formula; space group; system; method; remark; result
MgCd4O5; I4/m; electrons; r2SCAN+SOC; The undoped crystal's own electrons and holes change the coefficient by 10 μV/K or more up to 10¹⁸ per cm³ at 600 K and up to 10¹⁹ at 900 K, and the second set's often at heavier doping and lower temperature too. Those values hang on the gap, and on giving electrons and holes the same relaxation time. r2SCAN usually makes a gap too narrow. HSE06 gives these bands a gap of 1.33 eV; "maximum PF/τ at 300 K 1.7 ×10¹⁰ W/(m K² s); maximum PF/τ at 600 K 4.8 ×10¹⁰ W/(m K² s); maximum PF/τ at 900 K 8.6 ×10¹⁰ W/(m K² s)"
BiLa₃O₇; Cmcm, orthorhombic; -; r2SCAN meta-GGA; -; "phonon free energy at 50 K 51 meV per atom; phonon free energy at 100 K 48 meV per atom; phonon free energy at 200 K 35 meV per atom; phonon free energy at 298 K 13 meV per atom; phonon free energy at 600 K -94 meV per atom; phonon free energy at 1000 K -293 meV per atom"